Computed values

[r²SCAN] orthorhombic Ca6Pd5Pt (No. 65): average Bader volume of Ca = 13.3 Å³, average Bader volume of Pd = 29.0 Å³, average Bader volume of Pt = 31.8 Å³
[r²SCAN] tetragonal LaYSi (No. 129): average Bader volume of La = 28.3 Å³, average Bader volume of Y = 19.3 Å³, average Bader volume of Si = 37.4 Å³
[r²SCAN] tetragonal Ba2Ag2Au4Al (No. 139): average Bader volume of Ba = 24.6 Å³, average Bader volume of Ag = 23.1 Å³, average Bader volume of Au = 28.6 Å³, average Bader volume of Al = 9.2 Å³
[r²SCAN+U+rVV10] C20H28CoNa2O26 (P-1): average Bader volume of Na = 8.7 Å³, average Bader volume of Co = 9.3 Å³, average Bader volume of H = 2.2 Å³, average Bader volume of C = 7.6 Å³, average Bader volume of O = 17.5 Å³
[r²SCAN+U+rVV10] tetragonal Tl2MoOF5 (No. 107): average Bader volume of Tl = 27.3 Å³, average Bader volume of Mo = 9.2 Å³, average Bader volume of O = 15.7 Å³, average Bader volume of F = 14.9 Å³
[r²SCAN] monoclinic Na2S4O6·2H2O (No. 5): average Bader volume of Na = 8.5 Å³, average Bader volume of H = 2.3 Å³, average Bader volume of S = 16.2 Å³, average Bader volume of O = 18.3 Å³
[r²SCAN] EuCl2F (C2/c): average Bader volume of Eu = 16.1 Å³, average Bader volume of Cl = 27.9 Å³, average Bader volume of F = 15.3 Å³
[r²SCAN] VRh4Zn3 (R-3m): average Bader volume of V = 9.1 Å³, average Bader volume of Rh = 16.4 Å³, average Bader volume of Zn = 10.6 Å³
[r²SCAN] hexagonal La3Pt2AuIn3 (No. 189): average Bader volume of La = 22.0 Å³, average Bader volume of Pt = 28.8 Å³, average Bader volume of Au = 26.4 Å³, average Bader volume of In = 23.3 Å³
[r²SCAN] tetragonal HfTiFe2Ir2Al2 (No. 115): average Bader volume of Hf = 11.6 Å³, average Bader volume of Ti = 8.7 Å³, average Bader volume of Fe = 14.3 Å³, average Bader volume of Ir = 25.3 Å³, average Bader volume of Al = 5.6 Å³
[r²SCAN+rVV10] C6H10N18O4 (P21/c): average Bader volume of C = 7.6 Å³, average Bader volume of H = 2.7 Å³, average Bader volume of O = 16.2 Å³, average Bader volume of N = 12.4 Å³
[r²SCAN+rVV10] KNaS2 (P-62m): average Bader volume of K = 20.9 Å³, average Bader volume of Na = 10.5 Å³, average Bader volume of S = 36.3 Å³
[r²SCAN] triclinic FeNi3Rh (No. 1): average Bader volume of Fe = 10.3 Å³, average Bader volume of Ni = 11.0 Å³, average Bader volume of Rh = 14.8 Å³
[r²SCAN] Ag2ScF6 (Pnnm): average Bader volume of Ag = 18.2 Å³, average Bader volume of Sc = 8.2 Å³, average Bader volume of F = 15.8 Å³
[r²SCAN] monoclinic K3(AsF6)Cl2 (No. 12): average Bader volume of K = 21.6 Å³, average Bader volume of As = 5.0 Å³, average Bader volume of Cl = 38.6 Å³, average Bader volume of F = 16.5 Å³
[r²SCAN] Hf4TiCu (P4/mmm): average Bader volume of Hf = 20.6 Å³, average Bader volume of Ti = 17.6 Å³, average Bader volume of Cu = 18.8 Å³